Computed values

initially bare α-Al2O3(1-102), after replacing 6.6 O per nm² by S, 1.22 nm² cell | r2SCAN+rVV10 (remark: a rebuilt layer, which a real surface needn't reach; from a provisional projection) | initial mean ICOHP of the Al–O back bonds that survive modification, for surface Al that ends up lifted and bonded to 3 added S -3.81 eV | mean ICOHP after surface treatment for the intact aluminum–oxygen back bonds of a lifted surface Al attached to 3 added S -3.97 eV
tetragonal SrTiO3(001) with a SrO top layer, originally bare, after O-to-Br substitution of 5.0 O per nm² at 2 Br per replaced O, surface area of 1.21 nm² per cell | r2SCAN+rVV10 (remark: a rebuilt layer, which a real surface needn't reach; from a provisional projection) | initial mean ICOHP of intact Sr–O backbonds, surface Sr later bonded to 4 added Br -0.60 eV | bond-averaged ICOHP for intact back bonds from surface Sr with 4 added Br to neighboring O, after modification -0.66 eV